{"compound": "Al₆PN₅", "space_group": "P31m, trigonal", "method": "PBEsol", "transverse speed of sound in a polycrystal [km/s]": 5.570, "elastic Debye temperature [K]": 811.8}
{"compound": "NiCu₂", "space_group": "Immm, orthorhombic", "method": "PBEsol", "transverse speed of sound in a polycrystal [km/s]": 2.756, "elastic Debye temperature [K]": 414.2}
{"compound": "Ge₂SiC", "space_group": "P4̄m2, tetragonal", "system": "-1.5% (001) biaxial strain", "method": "PBEsol", "transverse speed of sound in a polycrystal [km/s]": 3.928, "elastic Debye temperature [K]": 515.4}
{"compound": "BeZn₃Se₄", "space_group": "P4̄3m, cubic", "method": "PBEsol", "transverse speed of sound in a polycrystal [km/s]": 2.527, "elastic Debye temperature [K]": 305.0}